Calculated properties

- SrRh4Ge6 [I-42m]: r²SCAN mean Bader charge (Sr) 1.38 e, mean Bader charge (Rh) -0.64 e, mean Bader charge (Ge) 0.20 e
- Sr5YZn6 [Cmmm]: r²SCAN mean Bader charge (Sr) 1.23 e, mean Bader charge (Y) 1.44 e, mean Bader charge (Zn) -1.26 e
- Tl3Mg2SbTe6 [C2/m]: r2SCAN+rVV10 mean Bader charge (Tl) 0.46 e, mean Bader charge (Mg) 1.62 e, mean Bader charge (Sb) 0.63 e, mean Bader charge (Te) -0.87 e
- BaSi(PO4)2 [R-3m]: r²SCAN mean Bader charge (Ba) 1.74 e, mean Bader charge (Si) 3.41 e, mean Bader charge (P) 3.93 e, mean Bader charge (O) -1.63 e
- Ra2NbMoO6 [Fm-3m]: r2SCAN+U mean Bader charge (Ra) 1.62 e, mean Bader charge (Nb) 2.78 e, mean Bader charge (Mo) 1.99 e, mean Bader charge (O) -1.34 e
- YbCuPb [P63/mmc]: r²SCAN mean Bader charge (Yb) 1.38 e, mean Bader charge (Cu) -0.45 e, mean Bader charge (Pb) -0.93 e
- AcCrO4 [I41/amd]: r2SCAN+U mean Bader charge (Cr) 2.12 e, mean Bader charge (Ac) 2.38 e, mean Bader charge (O) -1.12 e
- KCN4HO5 [Cc]: r²SCAN mean Bader charge (K) 0.90 e, mean Bader charge (C) 1.93 e, mean Bader charge (N) -0.01 e, mean Bader charge (H) 0.53 e, mean Bader charge (O) -0.66 e
- CrMnFeSi [F-43m]: r²SCAN mean Bader charge (Cr) 0.68 e, mean Bader charge (Mn) -0.12 e, mean Bader charge (Fe) -0.39 e, mean Bader charge (Si) -0.17 e
- Sc5Rh6Zn [Immm]: r²SCAN mean Bader charge (Sc) 1.57 e, mean Bader charge (Rh) -1.34 e, mean Bader charge (Zn) 0.21 e
- Y4SbSe3 [I4/mmm]: r2SCAN+rVV10 mean Bader charge (Y) 1.70 e, mean Bader charge (Sb) -1.94 e, mean Bader charge (Se) -1.63 e
- SrTcMnP2 [I-4m2]: r²SCAN mean Bader charge (Sr) 1.43 e, mean Bader charge (Tc) 0.12 e, mean Bader charge (Mn) 0.71 e, mean Bader charge (P) -1.13 e
- AcPd3Au2 [P6/mmm]: r²SCAN mean Bader charge (Ac) 1.91 e, mean Bader charge (Pd) -0.29 e, mean Bader charge (Au) -0.52 e
- LiY3Tl4 [R-3m]: r²SCAN mean Bader charge (Li) 0.87 e, mean Bader charge (Y) 1.52 e, mean Bader charge (Tl) -1.36 e
- CaYPd2 [Fm-3m]: r²SCAN mean Bader charge (Ca) 1.31 e, mean Bader charge (Y) 1.66 e, mean Bader charge (Pd) -1.49 e
- Zr5Co2Cu [I4/mcm]: r²SCAN mean Bader charge (Zr) 1.10 e, mean Bader charge (Co) -1.91 e, mean Bader charge (Cu) -1.66 e
- Fr3RbTe2O8 [P-3m1]: r²SCAN mean Bader charge (Fr) 0.90 e, mean Bader charge (Rb) 0.90 e, mean Bader charge (Te) 3.10 e, mean Bader charge (O) -1.23 e
- AgCu2PSe4 [I-42m]: r²SCAN mean Bader charge (Ag) 0.35 e, mean Bader charge (Cu) 0.44 e, mean Bader charge (P) 0.47 e, mean Bader charge (Se) -0.42 e
- TiRh5Ga2 [I4/mmm]: r²SCAN mean Bader charge (Ti) 1.57 e, mean Bader charge (Rh) -0.56 e, mean Bader charge (Ga) 0.62 e
- ordered Rb0.5K0.5I [R-3m]: r2SCAN+rVV10 mean Bader charge (Rb) 0.82 e, mean Bader charge (K) 0.83 e, mean Bader charge (I) -0.83 e
- SrAl2Cm2O7 [I4/mmm]: r²SCAN mean Bader charge (Sr) 1.61 e, mean Bader charge (Al) 2.59 e, mean Bader charge (Cm) 2.07 e, mean Bader charge (O) -1.56 e
- AlH5 [P2/m]: r2SCAN+rVV10 mean Bader charge (Al) 2.39 e, mean Bader charge (H) -0.48 e
- ordered Sr0.5Ca0.5H2 [Pnma]: r²SCAN mean Bader charge (Sr) 1.48 e, mean Bader charge (Ca) 1.48 e, mean Bader charge (H) -0.74 e
- C28H22N2Nd2O18 [P-1]: r2SCAN+rVV10 mean Bader charge (N) -1.38 e, mean Bader charge (H) 0.30 e, mean Bader charge (Nd) 2.35 e, mean Bader charge (C) 0.51 e, mean Bader charge (O) -1.27 e
- K2U3Te4O18 [P-1]: r²SCAN mean Bader charge (K) 0.89 e, mean Bader charge (U) 3.06 e, mean Bader charge (Te) 2.43 e, mean Bader charge (O) -1.15 e
- CaFeIn5 [P4/mmm]: r²SCAN mean Bader charge (Ca) 1.28 e, mean Bader charge (Fe) -0.09 e, mean Bader charge (In) -0.24 e
- SrCuAuGe2 [I-4m2]: r²SCAN mean Bader charge (Sr) 1.40 e, mean Bader charge (Cu) -0.03 e, mean Bader charge (Au) -0.80 e, mean Bader charge (Ge) -0.29 e
- BaNbRhAs2 [I-4m2]: r²SCAN mean Bader charge (Ba) 1.34 e, mean Bader charge (Nb) 1.28 e, mean Bader charge (Rh) -0.57 e, mean Bader charge (As) -1.03 e
- ScTi4S8 [R-3m]: r²SCAN mean Bader charge (Sc) 1.82 e, mean Bader charge (Ti) 1.77 e, mean Bader charge (S) -1.11 e
- MgCrO4 [C2/m]: r²SCAN mean Bader charge (Mg) 1.78 e, mean Bader charge (Cr) 2.23 e, mean Bader charge (O) -1.00 e
- CsK2PbCl5 [Immm]: r2SCAN+rVV10 mean Bader charge (Cs) 0.90 e, mean Bader charge (K) 0.87 e, mean Bader charge (Pb) 1.29 e, mean Bader charge (Cl) -0.79 e
- Sc2Rh3O8 [C2/m]: r²SCAN mean Bader charge (Sc) 2.12 e, mean Bader charge (Rh) 1.46 e, mean Bader charge (O) -1.08 e